Computed values

Formula, Symmetry, Case, Method, Remark, Result
VPd3Cu2, P4/mmm, -, PET-MAD-S 1.6 (machine-learned potential), -, elastic constant C44 96.47 GPa; Poisson's ratio (Hill average) 0.307; longitudinal speed of sound in a polycrystal 4.891 km/s; transverse speed of sound in a polycrystal 2.581 km/s; elastic Debye temperature 360.6 K
MgHgTeSe, Cm, -, PBEsol, -, formation energy -0.60 eV/atom
Pd2Tl3, P-3m1, -, HSE06, -, density of states within about 0.2 eV of the Fermi level 0.243 states/eV per atom
Pb₂CdSSe₂, P-3m1, -, PBEsol, -, bulk modulus 62 GPa
Ba₆ZrSe₅S₃, Fmm2, -, r2SCAN, -, mean electron effective mass 0.65 m_e
BaPb₃F₈, Pm-3m, -, SCAN, doubtful, hole mass (harmonic mean over directions) 3.920 m_e
Zr₂InN MAX phase, -, -, HSE06, -, lowest optical phonon at the zone centre (negative if imaginary) 66.59 cm⁻¹
elpasolite Cs₂KCuF₆, -, "(111) in-plane biaxial strain of -2.4%, no out-of-plane cell relaxation", PBEsol, -, lowest optical phonon at the zone centre (negative if imaginary) 67.59 cm⁻¹